Ag1 Sn1 Ti1 Zn1 (P4mm) by DFT-r2SCAN -> resistivity times mean free path, ρλ (in the basal plane) 12.76 10⁻¹⁶ Ω m², resistivity times mean free path, ρλ (along c) 51.65 10⁻¹⁶ Ω m²
MgCdZn4Se2Te4 (C222) by optB86b-vdW -> electron effective mass 0.09 m_e